Calculated properties

At the rev-vdW-DF2 level, RuF5 adsorbed on Al-terminated RuAl(100) precovered with 5.6 CH3 per nm² (1.07 nm² cell) (remark: this method missed its lab check on clean surfaces; the layer rearranges into a higher form than its reference, and a lower one may exist) shows an adsorption energy E$_{ads}$ (negative = bound) of -7.36 eV.